DFT results

Within ωB97X-D3(BJ), gaseous GeO(OH)⁺ (singlet, cation of: hydroxooxogermanium) is found to have a min. Ge-O distance (centre to ligand) of 1.590 angstrom, a longest Ge–O distance from the central atom to a ligand of 1.672 angstrom and an O–Ge–O angle of 173 °. gaseous Ge(OH)(dmamp)⁻ (doublet, rearranged, anion of: (1-dimethylamino-2-methyl-2-propoxo)(hydroxo)germanium) was studied in ωB97X-D3(BJ) (remark: the ion is at best metastable), where its shortest Ge–O distance equals 1.873 angstrom and its Ge–N distance equals 4.432 angstrom.